Relaxed structures from a DFT study of C on O's site next to Si on Al's site in Al2O3 (R-3c)

They can include metastable forms, forms that only their symmetry keeps from distorting, and reference structures, such as a clean host or a free molecule. Many lattices were held, and may come from another functional. Learned potentials proposed many of the starting structures, and made any amorphous part.

A supercell with the defect (75 Al, 1 C, 113 O and 1 Si atoms, charge -3), relaxed in r2SCAN:
190
Lattice="4.7596 10.9917 -4.3321 7.1393 -9.6178 -4.3321 -11.8989 -1.374 -4.3321" pbc="T T T"
Al -0.016 -0.013 -11.093
Al -0.01 -2.745 -10.594
Al -2.376 1.355 -10.592
Al 2.373 1.373 -10.6
O -3.119 -5.39 -9.751
O -0.91 -4.156 -9.803
O -3.095 -2.876 -9.785
O -0.707 -1.263 -9.798
O -3.312 0.003 -9.785
O 1.478 -0.007 -9.76
O -0.689 1.296 -9.834
O -3.099 2.863 -9.761
O 1.65 2.858 -9.755
O 1.646 -2.859 -9.745
O 4.017 -1.262 -9.743
O 6.173 0.018 -9.711
O 4.009 1.268 -9.744
O -0.917 4.13 -9.749
O -3.11 5.379 -9.749
Al -4.757 -5.485 -8.897
Al 0 -5.485 -8.915
Al 2.379 -1.38 -8.897
Al 7.139 -1.36 -8.915
Al -4.755 2.742 -8.903
Al -0.014 2.737 -8.915
Al 4.754 2.746 -8.903
Al -2.393 6.854 -8.904
Al -2.371 -1.372 -8.733
Al 0.03 0 -8.476
Al 9.519 0.001 -8.502
Al -4.759 -8.238 -8.423
Al -2.383 -4.115 -8.448
Al 2.367 -4.118 -8.413
Al -4.744 0.01 -8.431
Al 4.758 0.001 -8.417
Al -2.378 4.097 -8.407
Al 2.37 4.078 -8.428
Al -4.758 8.24 -8.426
O -3.941 -1.417 -7.764
O -1.567 -0.035 -7.782
O -1.605 -2.71 -7.698
O -3.826 -9.624 -7.595
O -6.411 -8.347 -7.589
O -1.667 -8.348 -7.587
O -4.034 -6.758 -7.577
O 0.716 -6.736 -7.575
O -6.219 -5.494 -7.578
O -1.468 -5.502 -7.591
O -4.033 -4.238 -7.576
O 0.72 -4.221 -7.579
O 5.493 -4.211 -7.582
O -6.41 -2.641 -7.584
O 3.11 -2.636 -7.574
O 7.867 -2.64 -7.594
O 0.933 -1.373 -7.58
O 5.677 -1.381 -7.588
O 10.445 -1.376 -7.617
O -6.416 -0.104 -7.59
O 3.114 -0.116 -7.574
O 7.87 -0.113 -7.613
O -4.046 1.536 -7.643
O 0.765 1.493 -7.622
O 5.485 1.493 -7.586
O 10.248 1.484 -7.619
O -1.451 2.734 -7.591
O 3.307 2.727 -7.588
O 8.06 2.75 -7.592
O -6.226 2.76 -7.578
O -4.031 4.03 -7.589
O 0.722 4.01 -7.585
O 5.489 4.011 -7.577
O 3.104 5.503 -7.565
O -6.401 5.609 -7.582
O -1.659 5.596 -7.573
O -3.855 6.86 -7.582
O 0.929 6.853 -7.565
O -6.401 8.13 -7.603
O -1.702 8.109 -7.568
O -4.031 9.727 -7.585
O 3.291 -5.461 -7.547
Al -4.679 -2.664 -6.765
Al -0.102 -2.708 -6.769
Al -2.349 1.194 -6.781
Al -7.128 -6.878 -6.732
Al -2.384 -6.862 -6.741
Al 2.367 -6.848 -6.723
Al 4.764 -2.737 -6.733
Al 9.52 -2.729 -6.747
Al -7.13 1.383 -6.736
Al 2.376 1.367 -6.74
Al 7.152 1.367 -6.741
Al -4.764 5.485 -6.728
Al -0.003 5.494 -6.735
Al 4.758 5.481 -6.729
Al -2.383 9.632 -6.735
Al 2.37 -9.6 -6.252
Al -4.76 -5.47 -6.252
Al -0.006 -5.48 -6.271
Al 4.764 -5.495 -6.259
Al -7.14 -1.388 -6.269
Al 2.362 -1.387 -6.252
Al 7.16 -1.36 -6.255
Al 4.766 2.738 -6.261
Al -9.526 2.757 -6.26
Al -0.004 2.756 -6.276
Al -2.392 6.876 -6.255
Al 7.146 6.855 -6.258
Al -4.708 2.719 -6.247
Al 2.398 6.849 -6.212
C -3.152 0.122 -5.451
O 6.368 0.119 -5.485
O 4.032 -9.723 -5.431
O 1.632 -8.122 -5.388
O 6.438 -8.101 -5.381
O -0.921 -6.875 -5.425
O 3.839 -6.851 -5.396
O -3.108 -5.624 -5.409
O 1.646 -5.603 -5.409
O 6.414 -5.589 -5.412
O -5.499 -4.03 -5.387
O -0.73 -4.021 -5.412
O 4.044 -4.007 -5.408
O -8.076 -2.761 -5.417
O -3.302 -2.824 -5.394
O 1.47 -2.76 -5.399
O 6.221 -2.739 -5.415
O -10.241 -1.488 -5.409
O -5.547 -1.536 -5.403
O -0.674 -1.49 -5.38
O 4.025 -1.488 -5.415
O -7.887 0.108 -5.432
O 1.668 0.115 -5.411
O -10.435 1.389 -5.41
O -5.746 1.416 -5.409
O -0.821 1.426 -5.418
O 3.845 1.371 -5.414
O -7.894 2.649 -5.41
O 1.675 2.65 -5.435
O 6.401 2.643 -5.43
O -3.116 2.747 -5.385
O -5.484 4.235 -5.414
O 4.039 4.214 -5.409
O -0.718 4.258 -5.416
O -3.305 5.524 -5.401
O 1.462 5.488 -5.404
O 6.23 5.484 -5.416
O 4.049 6.706 -5.368
O -0.732 6.77 -5.423
O 1.65 8.341 -5.429
O 6.41 8.341 -5.423
O 3.852 9.606 -5.434
Si -2.415 -1.327 -4.939
Al 4.76 -8.246 -4.586
Al 2.397 -4.129 -4.573
Al -9.52 0.004 -4.579
Al -4.814 0.009 -4.589
Al 4.779 -0.006 -4.579
Al -2.374 4.148 -4.564
Al 2.388 4.116 -4.572
Al 4.758 8.238 -4.579
Al -2.349 -4.191 -4.513
Al 0.029 0.084 -4.532
Al 2.38 -6.875 -4.086
Al -4.817 -2.773 -4.067
Al 0.05 -2.775 -4.069
Al 4.77 -2.741 -4.084
Al -7.161 1.402 -4.096
Al -2.444 1.389 -4.135
Al 2.42 1.384 -4.095
Al 0.004 5.5 -4.093
Al 4.765 5.491 -4.076
O 3.311 -0.009 -3.252
O 3.124 2.871 -3.252
O 0.921 4.122 -3.251
O 3.098 5.381 -3.253
O 3.125 -5.391 -3.25
O 0.962 -4.155 -3.243
O 3.119 -2.863 -3.245
O 0.749 -1.258 -3.239
O -6.293 0.042 -3.246
O -4.079 1.304 -3.164
O 0.821 1.301 -3.227
O -1.655 2.897 -3.241
O -1.483 -3.111 -3.12
O -4.28 -1.305 -3.12
O -1.327 0.209 -3.143
Al -2.374 -1.398 -2.61
Al 2.382 -1.377 -2.406
Al -0.004 2.743 -2.416
Al 0.003 0.012 -1.897
